Calculated properties

## (101) surface of α-cristobalite SiO2 with 4.9 Q³ silanols/nm², band of the bend of OH bonded to Si (mixed with the Si-O stretch of OH bonded to Si; motion of the slab's own bonds; the lower in wavenumber of 2 such; one mode per cell), 1.6 nm² supercell
HSE06-D3(BJ) results
remark: such values missed their lab check in r2SCAN+rVV10
harmonic vibrational frequency: 946 cm-1

## hydroxyl-covered monoclinic HfO2(001) with 7.6 bridged OH groups per nm², band of the O-H stretch of hydrogen-bonded OH bonded to two Hf (the higher in wavenumber of 2 such; one mode per cell) at the reacting site after the step O-H* + (O)2HfCl2* → (O)3HfCl* + HCl (earlier: HfCl4 binds at O-H and loses Cl as HCl, then the grafted group loses Cl as HCl to another O-H; one surface proton had also moved), 1.1 nm² supercell
GGA-PBEsol results
remark: such values missed their lab check in r2SCAN+rVV10; the product may have lower forms
harmonic vibrational frequency: 3156 cm-1